Q: What does DFT (r2SCAN) give for Sc6BC [P2/m, monoclinic] (ε_biax = -1.6% in the (001) plane)?
A: The computed electronic band gap is 0.00 eV.

Task: estimate the hybrid DFT (HSE06) result for Ta2Cd [I4/mmm, tetragonal].
Answer: mean atomic volume 19.0 Å^3/atom

Task: estimate the r²SCAN+D3(BJ) result for ZrPt2Se3Te3 [P3m1].
Answer: crystallographic density Dx 8.338 g cm⁻³, mean nearest-neighbour (NN) spacing 2.669 Å, cell parameter a 3.850 Å, c-axis length 17.09 Å and mean bond length between the Zr site and its 6 nearest neighbours 2.879 Å

Task: estimate the PBEsol+DMFT result for LaLuCu2O6 [R32, rhombohedral] (at p = 12 GPa).
Answer: long-time d-shell moment in the paramagnet (maximum over sites) 0.094 Bohr magnetons, largest instantaneous d-shell moment m_inst 0.946 Bohr magnetons and quasi-particle mass in units of the bare band mass 1.300

Q: What does DFT (r2SCAN) give for WTi3O8 [Immm] (remark: doubtful: the average over energy may be far from the value at the Fermi level itself, and can even change the other way)?
A: The D(E) averaged from about 0.4 eV below to about 0.4 eV above EF is 0.378 states/eV per atom.

Task: estimate the HISS result for Na3P [Pm-3m].
Answer: computed direct gap Eg,dir 1.270 eV, mh* (harmonic average over directions) 1.359 m0, Hill shear modulus 7.12 GPa, Hill-averaged Young's modulus 18.38 GPa, elastic stiffness constant C11 42.53 GPa and elastic stiffness constant C12 0.72 GPa

Q: What does MACE-MPA-0 (machine-learned potential) give for ScW5 [C2/m, monoclinic] (remark: without LO-TO splitting)?
A: The top zone-centre optical mode is 276 1/cm.

Q: What does SevenNet-l3i5+D3(BJ) (machine-learned potential) give for C3F3BrN2S3 [P2_1/m, monoclinic] (remark: doubtful: it relaxed to a cell whose proportions differ from the given one's by over 8%; without LO-TO splitting)?
A: The top zone-centre optical mode is 1348 1/cm.